The etch step (*Ge)2(*GeCl)SiCl → the surface without it + SiCl2(g) (SiCl2 leaving, with its neighbour's Cl; Ge in place of three of the site's Si neighbours) on Cl-terminated Si(100)-(2×1), one Cl per dimer atom (surface area of 1.18 nm² per cell) was studied in transition-state theory on HSE06-D3(BJ)//r²SCAN+rVV10 (remark: r2SCAN+rVV10 missed its lab check on barriers; for the first to leave a perfect terrace; the products lie above the transition state), where its log10(k/s⁻¹) for barrier crossing at 25 °C equals -50.3, its log10(k/s⁻¹) for barrier crossing at 250 °C equals -22.4 and its log10(k/s⁻¹) for barrier crossing at 600 °C equals -7.5. The reaction SiCl2(g) + Cl* → SiCl3* (insertion in a surface bond) at a surface Si atom on fully strained Si0.5Ge0.5(001)-(2×1) on the Si lattice, Cl-covered, in-plane strain −2.0% (A = 2.36 nm² per surface cell) was studied in transition-state theory on HSE06-D3(BJ)//r²SCAN+rVV10 (remark: not checked against measurements; one random arrangement of the alloy), where its log10 k (s⁻¹) for barrier crossing from the adsorbed state, 800 °C equals 10.0 and its log10 k (s⁻¹) for barrier crossing from the adsorbed state, 1000 °C equals 10.2. Within transition-state theory on HSE06-D3(BJ)//r²SCAN+rVV10, the reaction O-VOCl2* + H2O → O-VOCl(OH)* + HCl (co-reactant's ligand exchange; following O-H* + VOCl3 → O-VOCl2* + HCl; the grafted V is bonded to one O of the surface) on α-cristobalite SiO2(101) with single silanols (one OH per surface Si) at 4.9 per nm² (A = 1.63 nm² per surface cell) (remark: r2SCAN+rVV10 missed its lab check on barriers; the products lie above the transition state) is found to have a log10 k (s⁻¹) for barrier crossing from the adsorbed state, 300 °C of 6.5 and a log10 k (s⁻¹) for barrier crossing from the adsorbed state, 400 °C of 7.2.